First-principles data

DD-r2SCAN predicts that an O interstitial (O_i) in HfO2 (space group Pca2_1, no. 29) (N↑ − N↓ equivalent to 1 μB at q = -1 and 0 μB at q = -2) (remark: one charge is never the lowest (negative U); such values missed their lab check) has an emission linewidth at 0 K for electron capture by the -1 charge state of 0.65 eV and a PL FWHM (0 K, hole capture, initial charge -2) of 0.52 eV.
DD-r2SCAN predicts that a Ga–S defect pair (Ga_Ge–S_Ge) in Ge (N↑ − N↓ equivalent to 0 μB at q = +1 and 1 μB at q = 0) (remark: depends on the cell's size; such values missed their lab check) has an emission linewidth at 0 K for electron capture by the +1 charge state of 0.04 eV and a PL FWHM (0 K, hole capture, initial charge 0) of 0.05 eV.
HISS gives Tc incorporated on the Si sublattice (Tc_Si) in α-quartz SiO2 (net spin moment: 3 μB for charge -2, 4 μB for charge -3, metastable defect configuration for charge -2) (remark: an unsure charge correction; such values missed their lab check) a PL FWHM (0 K, hole capture, initial charge -3) of 0.62 eV.
DD-r2SCAN predicts that Ni on Y's site in cubic Y2O3 (space group Ia-3) (on the Y site with 6 O neighbours at a mean 2.28 Å, net spin 1 μB at charge +2 and 0 μB at charge +1, in a metastable form at charge +2) (remark: the same atoms are lower as another defect; such values missed their lab check) has an emission linewidth at 0 K for electron capture by the +2 charge state of 0.48 eV.
HISS predicts that In on Ga's site next to Zn on Ga's site in wurtzite GaN (space group P63mc) (net spin 1 μB at charge 0 and 0 μB at charge -1) (remark: such values missed their lab check) has an emission linewidth at 0 K for electron capture by the 0 charge state of 0.47 eV.
HISS gives F on As's site in zinc-blende GaAs (space group F-43m) (net spin 0 μB at charge +2 and 1 μB at charge +1) (remark: one charge is never the lowest (negative U); such values missed their lab check) an emission linewidth at 0 K for electron capture by the +2 charge state of 0.10 eV and a PL FWHM (0 K, hole capture, initial charge +1) of 0.22 eV.
HSE06 gives an interstitial Ta atom (Ta_i) in beta-Si3N4 (N↑ − N↓ equivalent to 2 μB at q = +3 and 3 μB at q = +2) (remark: such values missed their lab check) an emission linewidth at 0 K for electron capture by the +3 charge state of 0.50 eV.
DD-r2SCAN gives an interstitial Fe atom (Fe_i) in corundum (Al2O3) (net spin moment: 2 μB for charge +2, 3 μB for charge +1, metastable defect configuration for charge +2) (remark: a lower electronic state was found; such values missed their lab check) an emission linewidth at 0 K for electron capture by the +2 charge state of 0.85 eV and a PL FWHM (0 K, hole capture, initial charge +1) of 0.82 eV.
DD-r2SCAN predicts that Si incorporated on the Hf sublattice (Si_Hf) in ordered Hf0.5Zr0.5O2 (space group Pc, no. 7) (N↑ − N↓ equivalent to 1 μB at q = -1 and 0 μB at q = -2) (remark: a lower electronic state was found; the host also self-traps holes; such values missed their lab check) has a PL FWHM (0 K, hole capture, initial charge -2) of 0.62 eV.
r²SCAN gives a P–vacancy defect pair (P_Si–V_Si) in 4H-SiC (space group P6_3mc, no. 186) (first defect on the hexagonal (h) and second on the cubic (k) Si site, net magnetic moment 2 μB when the charge is -1 and 1 μB when it is -2) (remark: such values missed their lab check) a PL FWHM (0 K, hole capture, initial charge -2) of 0.36 eV.
r²SCAN gives K incorporated on the Al sublattice (K_Al) in AlN (N↑ − N↓ equivalent to 1 μB at q = -1 and 0 μB at q = -2) (remark: such values missed their lab check) an emission linewidth at 0 K for electron capture by the -1 charge state of 0.52 eV and a PL FWHM (0 K, hole capture, initial charge -2) of 0.38 eV.
r²SCAN predicts that Sb incorporated on the In sublattice (Sb_In) in InP (N↑ − N↓ equivalent to 1 μB at q = +1 and 0 μB at q = 0) (remark: such values missed their lab check) has a PL FWHM (0 K, hole capture, initial charge 0) of 0.15 eV.